First-principles data

VTa3Hf2C6 (C2/m) by r2SCAN => lattice constant a 10.51 Å, lattice constant b 3.165 Å, lattice constant c 8.977 Å
TiWSi2C4 (P3m1), (11-20) slab, 4.7 Å film by rev-vdW-DF2 (remark: doubtful: it includes the strain energy of another functional's geometry) => surface energy 2.37 J/m²
In2PSb (Amm2), (110) slab, 6.4 Å film by PBEsol => theoretical band gap 0.00 eV
IrTi2Ge2 (C2/m), substitutional Sb on the Ge site (4-fold site), 1 in 12 by r2SCAN+D3(BJ)-ATM => density of states within about 0.4 eV of the Fermi level 0.585 states/eV per atom
VTi3HfN5 (R3m), substitutional Fe on the vanadium site, 1 in 4 by r2SCAN+rVV10 (remark: doubtful: the cells may be in different spin or electronic states, so their differences needn't come from the stated change) => substitution energy 1.50 eV
Hf2TiNbSi8 (Pm), Zr substituting for Hf (site 1 of 2), 1 in 4 by HSE06 => substitution energy -0.36 eV
Bi2MgBa2 (Cmc2_1) by r2SCAN => volume 40.6 Å³ per atom
Ti2In (P63/mmc), (11-20) surface, 7.0 Å film by r2SCAN => mean distance to the nearest neighbour 2.786 Å, distance between the film's outermost nuclei 5.131 Å, shortest distance between two atoms 2.714 Å
In4Cu (P4/nbm), (001) slab, 11.5 Å film by PBEsol => density of states within about 0.2 eV of the Fermi level 0.489 states/eV per atom
HfW2MoSi7As (Cmmm), far pair by PET-OMAD-S (machine-learned potential) => interaction energy of the pair (negative for attraction) 0.040 eV
Sn2Ru2Mg (P4/mbm) by TM (remark: doubtful: it includes the strain energy of another functional's geometry) => formation energy -0.23 eV per atom
InGa7PSb7 (Cm), Sn substituting for Ga (site 6 of 7), 1 in 14 by PBEsol => theoretical gap between filled and empty levels 0.000 eV
Ca2PtAs2 (C2/m) by HSE06 => density of states within about 0.2 eV of the Fermi level 0.202 states/eV per atom
CrW3B4 (P1), substitutional C on the B site (site 4 of 4), 1 in 16 by HSEsol+SOC => density of states within about 0.4 eV of the Fermi level 0.306 states/eV per atom
Bi2UO6 (P-3m1), (10-10) slab, 10.0 Å film by HSE06 => theoretical smallest direct gap 3.111 eV
Mn2PtCu (F222) by r2SCAN (remark: not the ground state) => lattice constant a 5.384 Å, lattice constant b 5.384 Å, lattice constant c 7.824 Å, density 10.79 g/cm³, mean distance to the nearest neighbour 2.692 Å, mean distance from Cu to its 12 nearest neighbours 2.717 Å